Crystal & Symmetry & System & Functional & Result \\
\hline
Rb$_4$MgCdSn$_2$ & C2/m, No. 12 & - & r2SCAN shifted to the HSE06 gap & calculated E$_{onset}$ − E$_g$ 0.39 eV; photon energy at which the direct absorption coefficient reaches 10 μm⁻¹ 1.60 eV; direct optical absorption coefficient α at λ = 589 nm 53 per μm; photovoltaic efficiency limit of a 0.5 μm film from direct optical transitions 12.5 % \\
LaCrF$_6$ & R-3m, No. 166 & - & r2SCAN+U & closest Cr–F contact distance 1.90 angstrom; closest La–F contact distance 2.58 angstrom \\
PrNi$_5$Sn & P6$_3$/mmc, No. 194 & - & r2SCAN meta-GGA & total moment (4f moments not included) 0.00 μB per formula unit \\
Ca$_2$Pd$_4$GaSi$_3$ & P-4m2, No. 115 & - & r2SCAN meta-GGA & L* 87; CIELAB red-green coordinate a* -4; b* 8; C*$_{ab}$ 9 \\
CoSn$_4$ & P3$_1$21, No. 152 & - & r2SCAN meta-GGA & interband ε$_2$ at 3 eV 29; interband ε$_2$ at 5 eV 6.1 \\
AgAu$_3$ & P6$_3$/mmc, No. 194 & - & r2SCAN meta-GGA & L* 86; CIELAB red-green coordinate a* 11; b* 17; C*$_{ab}$ 20 \\
Sc$_2$ZrNi$_3$Al$_3$ & Amm2, No. 38 & - & r2SCAN meta-GGA & scandium 3d occupation number per atom 1.9; scandium 3d band centre (filled states only, Fermi level at zero) -1.92 eV; zirconium 4d occupation number per atom 3.2; zirconium 4d band centre (filled states only, Fermi level at zero) -2.25 eV; nickel 3d occupation number per atom 8.9; nickel 3d band centre (filled states only, Fermi level at zero) -2.14 eV \\
MnAu5 & P-62m & - & r2SCAN meta-GGA & nearest-neighbour Au–Au distance 2.83 angstrom; closest Mn–Au contact distance 2.89 angstrom \\
K$_3$Na$_2$LiTeO$_6$ & Cc, No. 9 & - & r2SCAN meta-GGA & main component V$_{zz}$ of the EFG tensor at Li 0.21 ×10²¹ V/m²; quadrupole asymmetry parameter for lithium 0.91; Li quadrupolar coupling constant C$_Q$ (absolute value) 0.203 MHz; highest Li NQR frequency 0.115 MHz; main component V$_{zz}$ of the EFG tensor at Te -4.66 ×10²¹ V/m²; quadrupole asymmetry parameter for tellurium 0.42 \\
LiAgHfSe3 & P21/m & - & r2SCAN shifted to the HSE06 gap & calculated E$_{onset}$ − E$_g$ 0.25 eV; photon energy at which the direct absorption coefficient reaches 10 μm⁻¹ 2.30 eV; direct optical absorption coefficient α at λ = 589 nm 3.1 per μm; photovoltaic efficiency limit of a 0.5 μm film from direct optical transitions 19.5 % \\
SnSi$_2$Te$_6$ & C2/c, No. 15 & - & HSE06 hybrid DFT & calculated smallest direct gap 0.89 eV; calculated E$_g$^SOC 0.59 eV; calculated minimum direct band gap with spin-orbit coupling 0.86 eV \\
RbKSnCl$_4$ & I4mm, No. 107 & 119Sn Mössbauer effect & r2SCAN+rVV10 & Sn isomer shift relative to CaSnO$_3$ or SnO$_2$ 4.23 mm/s; ΔE$_Q$(Sn) 0.13 mm/s; main component V$_{zz}$ of the EFG tensor at Sn -1.51 ×10²¹ V/m²; quadrupole asymmetry parameter for tin 0.00 \\